Task: estimate the PET-OMat-S (machine-learned potential) result for Co2STe in P-4m2, tetragonal (remark: without LO-TO splitting).
Answer: top zone-centre optical mode 468 cm-1

Q: What does DFT (LDA) give for LaNiGe2 in R-3m, rhombohedral (remark: without LO-TO splitting)?
A: The top zone-centre optical mode is 230 cm-1.

Q: What does DFT (PBEsol) give for YGaO3 in R-3c, rhombohedral (keeping the LaGaO3 lattice) (remark: without LO-TO splitting)?
A: The top zone-centre optical mode is 627 cm-1.

Task: estimate the MACE-MPA-0 (machine-learned potential) result for InBiOTe in Cmme, orthorhombic (P = 1.5 GPa) (remark: without LO-TO splitting).
Answer: top zone-centre optical mode 373 cm-1